Simulation summary

formula, space group, system, method, result
O₇PSm₃, P2₁/c, -, r²SCAN, density 5.63 g/cm³; energy above competing phases 137 meV/atom
Lu₂O₇Pb₄, I4, NM calculation, r²SCAN, calculated band gap 2.48 eV
Ba₁₂Hf₆O₃₆TiZr₅, C2/m, -, HSE, calculated least direct gap 4.53 eV; calculated band gap with spin-orbit coupling 4.44 eV
CeCs₂O₃, Cmc2₁, -, r²SCAN, volume 24.1 Å³ per atom